DFT results

At the PBEsol+DMFT level, beta-MoGe<sub>2</sub> [I4/mmm] ((100)-plane biaxial strain: -2.4%) shows a maximum dynamically screened moment of a d shell in the paramagnetic state of 0.060 μB, a maximum short-time (τ = 0) d-shell moment of 1.701 μB and an effective mass enhancement of 1.074.
At the PBEsol+DMFT level, PtCo [Pmma] (P = 20 GPa) shows a maximum dynamically screened moment of a d shell in the paramagnetic state of 1.017 μB, a maximum short-time (τ = 0) d-shell moment of 1.694 μB and an effective mass enhancement of 2.213.
According to PBEsol+DMFT, Ge<sub>3</sub>Nb<sub>3</sub>N<sub>4</sub>O<sub>6</sub> [Amm2] has a maximum dynamically screened moment of a d shell in the paramagnetic state of 0.123 μB, a maximum short-time (τ = 0) d-shell moment of 1.526 μB and an effective mass enhancement of 1.103.
At the PBEsol+DMFT level, V<sub>2</sub>Ru<sub>2</sub>CN<sub>3</sub> [Cmmm] shows a maximum dynamically screened moment of a d shell in the paramagnetic state of 0.174 μB, a maximum short-time (τ = 0) d-shell moment of 1.653 μB and an effective mass enhancement of 1.238.
At the PBEsol+DMFT level, TiTe [P-6m2] shows a maximum dynamically screened moment of a d shell in the paramagnetic state of 0.127 μB, a maximum short-time (τ = 0) d-shell moment of 1.705 μB and an effective mass enhancement of 1.268.
According to PBEsol+DMFT, CoMg<sub>3</sub>O<sub>4</sub> [Cmmm] has a maximum dynamically screened moment of a d shell in the paramagnetic state of 2.875 μB and a maximum short-time (τ = 0) d-shell moment of 2.897 μB.
At the PBEsol+DMFT level, Pt<sub>3</sub>CoY<sub>2</sub>Si<sub>4</sub> [P-4m2] shows a maximum dynamically screened moment of a d shell in the paramagnetic state of 0.551 μB, a maximum short-time (τ = 0) d-shell moment of 1.468 μB and an effective mass enhancement of 1.583.
At the PBEsol+DMFT level, Co<sub>2</sub>FeHf<sub>3</sub> [P-3m1] shows a maximum dynamically screened moment of a d shell in the paramagnetic state of 0.513 μB, a maximum short-time (τ = 0) d-shell moment of 1.684 μB and an effective mass enhancement of 1.696.
According to PBEsol+DMFT, ScWCr [Imma] has a maximum dynamically screened moment of a d shell in the paramagnetic state of 0.450 μB, a maximum short-time (τ = 0) d-shell moment of 2.088 μB and an effective mass enhancement of 1.196.
According to PBEsol+DMFT, Au<sub>8</sub>Mo [I4/mmm] has a maximum dynamically screened moment of a d shell in the paramagnetic state of 1.843 μB and a maximum short-time (τ = 0) d-shell moment of 2.552 μB.
At the PBEsol+DMFT level, FeSc<sub>4</sub>Zr<sub>2</sub>As<sub>2</sub> [Amm2] shows a maximum dynamically screened moment of a d shell in the paramagnetic state of 0.379 μB, a maximum short-time (τ = 0) d-shell moment of 1.815 μB and an effective mass enhancement of 1.081.
At the PBEsol+DMFT level, MoIrO<sub>5</sub> [Amm2] shows a maximum dynamically screened moment of a d shell in the paramagnetic state of 0.096 μB, a maximum short-time (τ = 0) d-shell moment of 1.582 μB and an effective mass enhancement of 1.037.